Calculated properties

| formula | space group | theory | result |
|---|---|---|---|
| Cs2Rb3IrO6 | C2/m | DFT (r2SCAN) | O 2p orbital occupancy per atom 5.0; DOS-weighted average of E − EF over occupied O 2p states -2.45 eV |
| BiMg2VO6 | Pnma | DFT (r2SCAN) | O 2p orbital occupancy per atom 5.1; occupied O 2p band center relative to the valence band maximum -2.09 eV |